DFT results

Li_i in amorphous Zn2SiO4, charge state +1, averaged over cells by RPA on r²SCAN's orbitals (remark: not checked against measurements; a learned potential made the glass; a lower path may be missing; from 1 of 2 cells) => change from r2SCAN in the barrier to migrate 10 Å from the lowest site 0.04 eV
8-formula-unit perovskite SrHfO3 cell containing 2 Ga in place of Hf and 1 vacant O site, lowest arrangement found, stress-free, space group Amm2, pseudocubic axes a ≤ b ≤ c by r²SCAN+rVV10 (remark: not checked against measurements) => lattice parameter a 4.025 Å, lattice parameter b 4.025 Å, c 4.036 Å, cell volume per formula unit 65.40 Å³, mean angle subtended at a shared anion by adjacent octahedral cations 160.5 deg, maximum deviation from 90° of the angles between lattice vectors 0.1 deg
elementary step CH2CNCH* + O* → CH2CNC* + OH* on Ir(111) by harmonic transition-state theory on r²SCAN+rVV10//rev-vdW-DF2 (remark: the same calculation in rev-vdW-DF2 missed its lab check on barriers) => lg(k_f/s⁻¹) at 200 °C, site-normalised, unit coverages -0.2, lg(k_f/s⁻¹) at 300 °C, site-normalised, unit coverages 2.1, lg(k_f/s⁻¹) at 400 °C, site-normalised, unit coverages 3.8, log₁₀(k_−1/s⁻¹), reverse step, per site with θ = 1 for each reacting adsorbate, T = 300 °C 4.1
2,2,6,6-tetramethyl-3,5-heptanedione (enol) adsorbed on hydroxylated monoclinic HfO2(-111), with 2.3 terminal OH and 2.3 bridging OH per nm², associative (non-dissociative) adsorption at 0.57 nm⁻² by r²SCAN+rVV10 (remark: at best metastable, as a reacted form is lower in r2SCAN+rVV10) => min. d(O–Hf), adsorbate O to surface Hf 2.31 Å, shortest O-H···O hydrogen bond length, from the adsorbate's H to the acceptor 1.89 Å, largest change in O-H bond length on adsorption -0.029 Å, largest change in C-O bond length on adsorption 0.014 Å
gaseous BMe(OEt), name: ethoxo(methyl)boron by ωB97M-V//ωB97X-D3(BJ) => B 2p character of the excess-electron orbital in the relaxed anion 41 %, B 2s character of the excess-electron orbital in the relaxed anion 26 %, H 1s character of the excess-electron orbital in the relaxed anion 7 %, O 2p character of the excess-electron orbital in the relaxed anion 4 %, weight of the relaxed anion's excess-electron orbital outside the span of the occupied free-atom shells 15 %, RMS orbital radius of the additional electron in the relaxed negative ion 2.0 Å
gaseous TeO2Cl2, name: dichlorodioxotellurium by binary-encounter-Bethe (BEB) theory on Hartree-Fock orbitals with an ωB97M-V threshold (remark: not checked against measurements) => electron-impact total ionization cross section (TICS) at 100 eV 11.7 Å², electron-impact total ionization cross section (TICS) at 200 eV 9.53 Å², electron-impact total ionization cross section (TICS) at 500 eV 5.69 Å², electron-impact total ionization cross section (TICS) at 1000 eV 3.47 Å²
a 5-atom Pt cluster on bare wurtzite ZnO(10-10), lowest form found, unreacted with the surface by r²SCAN+rVV10 (remark: this method missed its lab check; rests on an intact structure that is metastable against reacting with the surface) => reaction energy for cluster(N) → cluster(N−1) + isolated adatom, all adsorbed 1.94 eV, E_frag (3 + 2 atoms, fragments adsorbed) 2.42 eV
Si3Ge (P-4m2) at a substitutional Ga doping level of 1.5×10²¹/cm³ (4.17% of Si positions), ordered alloy, periodic array of neutral dopants, site beside 2 Si and 2 Ge, at the undoped r2SCAN lattice, site symmetry mm2, no spin-orbit coupling by HSE06 on r²SCAN geometries (remark: not checked against measurements; another form is close in energy, and other methods may prefer it) => E_V − E_F (undoped host with the same number of holes in jellium) 0.434 eV
amorphous 2:1:1 indium-gallium-zinc oxide, In atom (bonded to 5 O at 2.06 to 2.31 Å), quenched structure 1, no defects by HSE06 on r²SCAN geometries (remark: such values missed their lab check, which had only other elements; a learned potential made the glass) => quadrupole coupling constant C_Q of ¹¹⁵In -169 MHz
a-InGaZnO4 at a low density of 4.75 g/cm³, O atom (neighbours Zn at 1.92 Å (which has 4 O), In at 2.01 Å (5 O), In at 2.19 Å (2 O); 3.15 Å from the defect) at an O vacancy holding one H (charge -1; as H on metal; the missing O was bonded to 2 In and 1 Ga; nearest metals Ga at 1.9 Å, In at 2.0 Å, In at 3.1 Å, Zn at 3.1 Å and In at 3.8 Å) by LAK ΔSCF on r²SCAN geometries (remark: not checked against measurements; a learned potential made the glass; it may ionize in a larger cell; metals trap two of the electrons, and in HSE06 such forms are almost never as stable as charge +1; without the cell's charged background, about 0.2 eV higher per unit of positive charge) => core-electron binding energy shift ΔCEBE of O 1s from the O mean in the defect-free film -1.12 eV
Σ27 (552)[1-10] symmetric tilt grain boundary in CsCl-type RuAl by r²SCAN + Landauer transport (remark: this method missed its lab check on pure metals' clean boundaries) => ASR (area-specific resistance) 1.37 fΩ m², ⟨R⟩, average electron reflection probability 65.3 %, Landauer G/A 0.4779 ×10¹⁵ S/m²
TaN [P-6m2], Co migration by the vacancy mechanism, on Ta's site, paired with a vacancy of Ta by HSE06 on r²SCAN geometries (remark: not checked against measurements; a hybrid on so coarse a k-mesh is unreliable in a metal; activation energies built on it missed their lab check) => migration energy in the (001) plane 3.15 eV
C [Fd-3m], interstitial Si, neutral, 2 unpaired electrons by HSE06 (partly with r²SCAN force constants) + T-matrix and Boltzmann transport (remark: the same calculation in r2SCAN missed its lab check; leaves out scattering by the defect's spin or reorientation; from a small supercell, whose images affect the defect strongly) => critical defect density n_c for a 10% loss of lattice thermal conductivity (LTC) at 300 K 1.1e+18 cm⁻³, critical defect density n_c for a 50% loss of lattice thermal conductivity (LTC) at 300 K 1.6e+19 cm⁻³
O_i point defect near the interface of a-HfO2 on a-In3GaZn2O8, 1.0 Å into the amorphous HfO2 from interface 1, bonded to 1 In + 2 O at charge +2, bonded to 1 Hf + 1 In + 1 Zn at charge -2 by HSE06 (remark: one site in one model) => net spin magnetic moment in charge state +2 0.00 Bohr magnetons, distance from the O atom to its nearest bonded neighbour, O, charge state +2 1.394 Å, Q(O) from IAO analysis, charge state +2 -0.01 e
otherwise clean Si(001)-(2×1) surface, reaction Si2H5* → SiH2* + SiH3* (decomposition of an adsorbed fragment; the group's SiH3 moves to a surface Si atom that is three or more bonds from its site, and its Si atom bonds to a surface Si atom that is two bonds from its site) at the two atoms of one dimer (Si-Si2H5 and Si-H), 2.36 nm² surface cell by HSE06-D3(BJ)//r²SCAN+rVV10 (remark: not checked against measurements) => reaction energy to the product, at the best site found -0.89 eV
gas-phase reaction Zn(C2H5)(hfac) → Zn(C2H5) + hfac, hfac: hexafluoroacetylacetonate by a collision-limit estimate on ωB97M-V//PBE0-D3(BJ) with Lindemann falloff (remark: not checked against measurements) => upper-limit log10 k (k in s⁻¹) at 300 °C with 100 Pa of N2 as bath gas -18.6
Si2N2O in the amorphous state, reaction Si-O + NH3 → Si-NH2 + H-O of one molecule with one Si-O bond, for one 1.63 Å Si–O bond selected for low transition-state energy, attacked Si coordinated by 3 O and 1 N, leaving O by 2 Si, Si–O–Si angle 120° by r²SCAN+rVV10 (remark: a learned potential made the glass) => ZPVE contribution to the reactant-complex energy (w.r.t. the infinitely separated molecule and glass) 0.15 eV
HfBr3 adsorbed on Hf/N-terminated HfN(100) by rev-vdW-DF2 (remark: this method missed its lab check) => ΔE_ads (negative for stable adsorption) -4.22 eV, formation energy referenced to solid Hf and gas-phase HBr and H2 -6.74 eV
clean Au(111), ordered monolayer of the thiol C10H5F17S (R-SH → RS* + ½ H2, R = 1H,1H,2H,2H-perfluorodecyl), Γ = 3.43 molecules nm⁻², 1/cell by r²SCAN+rVV10 on rev-vdW-DF2 geometries (remark: not checked against measurements; without the herringbone reconstruction) => bare-surface work function Φ_0 5.28 eV
Co_N in free-standing monolayer h-BN by dielectric-dependent range-separated hybrid r²SCAN (remark: the conduction band edge is a weakly bound state; such values missed their lab check) => (+1/0) level's depth below the conduction band minimum 5.08 eV, (0/-1) level's depth below the conduction band minimum 1.67 eV
substitutional Cl at the O site in a-InGaZnO with In:Ga:Zn = 1:2:1, at an O site originally bonded to Ga at 1.84 Å, Zn at 1.88 Å, Ga at 1.88 Å, Fermi level at the conduction band minimum, against ½Cl2 and ½O2 by HISS (remark: a learned potential made the glass; not checked against measurements; one site in one model; may include the glass's own relaxation; the ion has left its site, so it's more like an interstitial near a neutral vacancy; includes a lasting rearrangement of the glass) => ΔE_f (charge -1) 4.20 eV
added nitrogen atom in amorphous MoN, in one cell, at the most stable site, with nearby atoms Mo 1.99, Mo 2.12, Mo 2.18, Mo 2.21, Mo 2.26 Å away, without zero-point energy by r2SCAN (remark: not checked against measurements; a learned potential made the glass) => ΔE_sol per atom from N2(g) at the lowest-energy site -0.96 eV
V_O with added S near the a-Al2O3/a-InGaZnO4 interface, in the amorphous InGaZnO4, 6.4 Å away from interface 1 by HISS (remark: one site in one model; a metastable level in HSE06; its depth differs with its charge; the same calculation in HSE06 missed its lab check) => defect level (+1/0) above E_V of a-InGaZnO4 1.60 eV
In2O3 in the amorphous state, In atom (neighbours O at 2.09, 2.13, 2.21, 2.22 and 2.40 Å; H at 2.00 Å; nearest metal In at 3.35 Å; 2.0 Å from the defect) at interstitial H (charge -1; as H on metal; nearest metals In at 2.0 Å, In at 2.0 Å, In at 2.6 Å, In at 2.8 Å and In at 3.4 Å) by LAK ΔSCF on r²SCAN geometries (remark: not checked against measurements; a learned potential made the glass; usually not the lowest form at this charge; without the cell's charged background, about 0.2 eV higher per unit of positive charge) => core-electron binding energy shift ΔCEBE of In 3d from the In mean in the defect-free film -0.32 eV